First-principles data

r2SCAN meta-GGA gives SnSi<sub>2</sub>Ge<sub>3</sub> in I-4m2 (+2% strain along [001], no Poisson relaxation) an E(ε) − E(0) of 3.420 meV per atom and a uniaxial stress (+ tensile, − compressive) of 2.474 GPa.

PBEsol+D3(BJ) gives GaAlN2 in P4/mmm (-1% biaxial strain in the (100) plane) an E(ε) − E(0) of 3.632 meV per atom and a half-trace of the in-plane stress tensor (compression negative) of -6.589 GPa.

PET-MAD-S 1.6 (machine-learned potential) gives Y2In2S in R-3m (-1% biaxial strain in the (0001) plane) an E(ε) − E(0) of 1.365 meV per atom and a half-trace of the in-plane stress tensor (compression negative) of -0.873 GPa.

PET-OMat-S (machine-learned potential) gives Ti<sub>2</sub>AlC in R-3m (-1.5% biaxial (11-20) strain at constant perpendicular cell length) an E(ε) − E(0) of 6.519 meV per atom and a half-trace of the in-plane stress tensor (compression negative) of -5.136 GPa.

PET-OMat-S (machine-learned potential) gives TiZnBi in I4/mmm (+3.6% shear strain between [110] and [001]) an E(ε) − E(0) of 2.355 meV per atom and a shear stress component of 1.105 GPa.

HSE06 hybrid DFT predicts that Sr<sub>4</sub>Te<sub>3</sub> in R-3m (+2% axial strain in the [11-20] direction) has an E(ε) − E(0) of 1.710 meV per atom and a uniaxial stress (+ tensile, − compressive) of 0.693 GPa.

r2SCAN meta-GGA gives InAlPAs in P3m1 (-3% axial strain in the [1-100] direction) an E(ε) − E(0) of 7.182 meV per atom and a uniaxial stress (+ tensile, − compressive) of -3.114 GPa.

MACE-MPA-0+D3(BJ) (machine-learned potential) gives CuV<sub>2</sub>O<sub>6</sub> in P-1 (+0.5% axial strain in the [001] direction) an E(ε) − E(0) of 0.054 meV per atom and a uniaxial stress (+ tensile, − compressive) of 0.261 GPa.

r2SCAN meta-GGA predicts that Mg<sub>6</sub>SO<sub>3</sub>Se<sub>2</sub> in P1 (+3% biaxial (100) strain at constant perpendicular cell length) has an E(ε) − E(0) of 16.64 meV per atom and a half-trace of the in-plane stress tensor (compression negative) of 4.801 GPa.

PET-OMat-S (machine-learned potential) gives Ge<sub>2</sub>Si in P3m1 (-2.25% biaxial strain parallel to (0001)) an E(ε) − E(0) of 12.37 meV per atom and a half-trace of the in-plane stress tensor (compression negative) of -4.037 GPa.

DFT (PBEsol) predicts that BeZn<sub>4</sub>S<sub>4</sub>Te in R3m (-3.6% axial strain in the [11-20] direction) has an E(ε) − E(0) of 7.709 meV per atom and a uniaxial stress (+ tensile, − compressive) of -3.444 GPa.

Stillinger-Weber (force field) gives wurtzite ZnSe in P63mc (+1.8% shear strain between [11-20] and [1-100]) an E(ε) − E(0) of 0.632 meV per atom and a shear stress component of 0.504 GPa.

r2SCAN meta-GGA predicts that AlPbO<sub>3</sub> in P-31m (+0.5% axial strain in the [11-20] direction) has an E(ε) − E(0) of 0.200 meV per atom and a uniaxial stress (+ tensile, − compressive) of 0.864 GPa.

r2SCAN meta-GGA gives ScAuO<sub>2</sub> in R-3m (+1% biaxial strain parallel to (0001)) an E(ε) − E(0) of 1.600 meV per atom and a half-trace of the in-plane stress tensor (compression negative) of 2.138 GPa.

DFT-LDA predicts that cristobalite-type AlPO<sub>4</sub> in I-4 (-3% biaxial (001) strain at constant perpendicular cell length) has an E(ε) − E(0) of 4.119 meV per atom and a half-trace of the in-plane stress tensor (compression negative) of -1.065 GPa.

PET-OMat-S (machine-learned potential) gives Co<sub>2</sub>ZrGe<sub>2</sub> in I4/mmm (+1.6% biaxial strain parallel to (110)) an E(ε) − E(0) of 6.810 meV per atom and a half-trace of the in-plane stress tensor (compression negative) of 4.567 GPa.

PET-MAD-S 1.6 (machine-learned potential) predicts that Cu<sub>5</sub>Si in P-62m (-3% axial strain in the [11-20] direction) has an E(ε) − E(0) of 5.345 meV per atom and a uniaxial stress (+ tensile, − compressive) of -4.846 GPa.

PET-OMAD-S (machine-learned potential) predicts that MgZnO<sub>2</sub> in P4/mmm (-0.5% axial strain in the [110] direction) has an E(ε) − E(0) of 0.146 meV per atom and a uniaxial stress (+ tensile, − compressive) of -0.990 GPa.

PET-MAD-S 1.6 (machine-learned potential) gives calcite-type GaBO<sub>3</sub> (-0.8% axial strain in the [0001] direction) an E(ε) − E(0) of 0.418 meV per atom and a uniaxial stress (+ tensile, − compressive) of -1.982 GPa.

HSE06 hybrid DFT gives pyrite-type PtSb2 in Pa-3 (-2.25% biaxial strain in the (001) plane, other dimensions held) an E(ε) − E(0) of 24.06 meV per atom and a half-trace of the in-plane stress tensor (compression negative) of -8.066 GPa.

DFT-LDA gives In<sub>3</sub>AlNP<sub>3</sub> in Cm (+5.4% shear, axes [001] and [010]) an E(ε) − E(0) of 7.706 meV per atom and a shear stress component of 2.230 GPa.

r2SCAN+rVV10 predicts that 2H-WS<sub>2</sub> in P6<sub>3</sub>/mmc (-1.5% axial strain in the [1-100] direction) has an E(ε) − E(0) of 3.234 meV per atom and a uniaxial stress (+ tensile, − compressive) of -3.755 GPa.

rVV10 predicts that W<sub>4</sub>SeTe<sub>7</sub> in Cm (+0.8% axial strain in the [001] direction) has an E(ε) − E(0) of 0.604 meV per atom and a uniaxial stress (+ tensile, − compressive) of 0.918 GPa.

DFT (PBEsol) predicts that Nb<sub>3</sub>Ru<sub>4</sub>Cu in I4/mmm (-3.6% biaxial strain parallel to (001)) has an E(ε) − E(0) of 42.35 meV per atom and a half-trace of the in-plane stress tensor (compression negative) of -11.80 GPa.